Calculated properties

crystal; system; method; Y–I separation [angstrom]
gaseous YI⁺; doublet, cation of: yttrium monoiodide; ωB97X-D3(BJ); 2.618